Simulation summary

## LiScSeTe (P3m1, #156), (10-11) slab
r2SCAN+rVV10 results
γ_surf: 0.53 J/m²